(10-10)-oriented β-Si3N4 with surface concentrations of 4.5 × 10¹⁴ NH2/cm² and 4.5 × 10¹⁴ NH/cm², surface Si atom (bonded to 3 N, and to O of the adsorbate; 1.7 Å below the adsorbate-free surface's top heavy atom) beside reacted O2 (split into O (on Si) and H2NO (with NH2 from the slab, with no bond to the surface)), adsorption density 0.76 nm⁻² by PBEsol ΔSCF on r²SCAN+rVV10 geometries (remark: its lab check passed, but had no case like this; other products may be lower) -> Si 2p3/2 binding energy (referenced to the vacuum level of the adsorbate-free surface, calibrated to one measured line) 105.16 eV, XPS chemical shift of Si 2p3/2 from the substrate component -0.29 eV
reaction SiHCl3* → SiHCl2* + Cl* on Si-terminated PtSi(011) (axes b < a < c) precovered with 3.8 CH3 per nm², slab cell with a surface area of 1.58 nm² by harmonic transition-state theory on RPBE//rev-vdW-DF2 (remark: the saddle is mainly another motion than the bond's breaking) -> common logarithm of the rate constant of the back reaction in s⁻¹ per site, at 300 °C and unit coverages -5.0, log10(reaction probability per collision from the gas) at 300 °C, site blocking by the layer ignored -13.2
Si vacancy near the interface of a HfO2/SiO2 bilayer on Si0.5Ge0.5(001) strained to match Si, 7.4 Å into the Si0.5Ge0.5 from interface 1, the upper (001) face of Si0.5Ge0.5 against SiO2, site bonded to 4 Si by r2SCAN meta-GGA (remark: one site in one model; shallow levels aren't counted; the defect moves or rebonds away from this site; its rebonding leaves an atom further out short of a bond) -> equilibrium charge state with EF = E_VBM of Si0.5Ge0.5 1 e, stable charge state at the CBM of Si0.5Ge0.5 -2 e
reaction 2 Co(tmeda)Cl2(g) + SiCl4(g) + 4 H2(g) → Co2Si(s) + 2 tmeda(g) + 8 HCl(g), tmeda: tetramethylethylenediamine by optB88-vdW//rev-vdW-DF2 (remark: this method missed its lab check, putting depositions too far uphill) -> reaction energy without zero-point or thermal corrections 3.73 eV, ΔrG at 200 °C, pi = 1 bar for every gas 1.40 eV, ΔrG at 300 °C, pi = 1 bar for every gas 0.95 eV, ΔrG at 400 °C, pi = 1 bar for every gas 0.50 eV
gaseous Pd(acac), name: (acetylacetonato)palladium by binary-encounter-Bethe (BEB) theory on G0W0 levels//ωB97X-D3(BJ) (remark: not checked against measurements) -> kiz (Maxwellian, Te = 2 eV) 9.4e-16 m³/s, kiz (Maxwellian, Te = 3 eV) 6.3e-15 m³/s, kiz (Maxwellian, Te = 5 eV) 3.5e-14 m³/s, kiz (Maxwellian, Te = 10 eV) 1.7e-13 m³/s
the reaction H2O* → OH* + H* on Rh(100) by rev-vdW-DF2 (remark: this method missed its lab check) -> ETS − EIS, with the adsorbed reactant as initial state 0.62 eV, saddle-point energy with respect to the gaseous reactant 0.10 eV
the reactant complex of the gas-phase abstraction Rh(EtCp)(CO)2 + NH2 → Rh(cyclo[C(CH2CH2)CHCHCHCH])(CO)2 + NH3, doublet by r²SCAN-D4//ωB97X-D3(BJ) (remark: not checked against measurements) -> ΔH(298 K) relative to separated reactants -17.9 kJ/mol
fluorite calcium difluoride, nearest-neighbor La_Ca–V_Ca pair, defect charge of -1 by r2SCAN meta-GGA (remark: such values missed their lab check, which had only other elements) -> F 1s XPS binding energy shift from the pristine host (initial-state approximation, one atom 1.5 Å away from the defect center) -0.31 eV, F 1s XPS binding energy shift from the pristine host (initial-state approximation, one atom 1.6 Å away from the defect center) -0.31 eV, initial-state F 1s core-level binding-energy shift relative to the perfect crystal, averaged over 4 atoms 3.1 Å from the defect center 0.16 eV, initial-state F 1s core-level binding-energy shift relative to the perfect crystal, averaged over 4 atoms 3.2 Å from the defect center -1.20 eV, initial-state F 1s core-level binding-energy shift relative to the perfect crystal, averaged over 2 atoms 4.1 Å from the defect center 0.21 eV, initial-state F 1s core-level binding-energy shift relative to the perfect crystal, averaged over 2 atoms 4.3 Å from the defect center -1.25 eV